Calculated properties

DFT-PBE gives MnCo3Ge2 [Pnma, orthorhombic] a lattice parameter along the a axis of 6.605 Å, a b of 2.897 Å and a length of lattice vector c of 15.53 Å.
DFT (LDA) predicts that B20 MnSi [P213, cubic] has a net spin moment of 0.39 μB per atom. Measurements on it find a saturation moment per atom of 0.2 μB (B20, spontaneous moment per Mn; helimagnetic in zero field).
DFT-PBE gives BaFe2TiO6 [R3, rhombohedral] (keeping the BaFe2HfO6 lattice) a net spin moment of 0.00 μB per atom.
DFT-PBE gives W3MoO12 [P4mm, tetragonal] (biaxial ε∥ = -1.6%, (001) plane) (remark: doubtful) a total energy per atom referenced to zero strain of 9.240 meV atom⁻¹.
DFT-PBE predicts that SnSiGe2 [P3m1, trigonal] has a lattice parameter along the a axis of 4.177 Å, a length of lattice vector c of 20.52 Å, a crystal density of 4.693 g/cm^3, a mean nearest-neighbour (NN) spacing of 2.505 Å, a shortest Si nearest-neighbour distance of 2.421 Å and a longest Si bond length in the first coordination shell of 2.522 Å.
DFT-PBE predicts that Cd7S3Se2Te2 [Imm2, orthorhombic] (biaxial ε∥ = -0.5%, (010) plane) has a harmonic average of the effective mass of holes over crystal directions of 0.157 m0, a total energy per atom referenced to zero strain of 0.469 meV atom⁻¹ and a mean in-plane normal stress in the tension-positive convention of -0.359 GPa.
PET-OMat-S (machine-learned potential) gives Co5PdNi4 [P3m1] a ΔHf of 0.04 eV atom⁻¹.
HSEsol predicts that a two-dimensional crystal of GeSb2Se4 (uniaxial strain εyy = -2%, y in-plane and ⊥ shortest lattice vector) has a calculated energy gap of 0.31 eV.
PET-OMat-S (machine-learned potential) predicts that Y2In3N5 [I4/mmm, tetragonal] has a volume per atom of 13.8 Å³/atom.
DFT (LDA) gives FeTeS [P21/c] (remark: doubtful) an electronic DOS in a window of about ±0.4 eV centered on the Fermi energy of 0.553 states/eV per atom.
Stillinger-Weber (force field) predicts that Hg4SeTe3 [P-43m] (-2.4% uniaxial strain along [111]) has a lowest zone-center optical phonon frequency (negative if imaginary) of 52.76 1/cm.
DFT-PBEsol predicts that Pt3Al [Pm-3m, cubic] has a volume per atom of 14.5 Å³/atom.